Computed values

SrLaAg2Ge2 [P-3m1] was studied in SevenNet-l3i5 (machine-learned potential), where its V/N equals 25.3 Å^3/atom.
Within LDA (VWN), ScNb2Mo [Immm] is found to have a DOS within ~0.2 eV of E_F of 1.314 states/eV per atom and an avg. Fermi velocity v_F of 3.448 10⁵ m/s.